DFT results

r2SCAN+rVV10 gives EtSH adsorbed on bare Ge(111), with adatoms and rest atoms (2×2) (molecular adsorbate, areal density 0.60 nm⁻²) (remark: a bond of the surface opens) a shortest bond from adsorbate S to surface Ge of 2.45 Å, a largest change in S-H bond length on adsorption of 0.028 Å and a largest change in S-C bond length on adsorption of 0.014 Å.